| Formula | Symmetry | Functional | Bulk modulus [GPa] |
|---|---|---|---|
| FeNiSi2 | P21, no. 4 | DFT-PBE | 208 |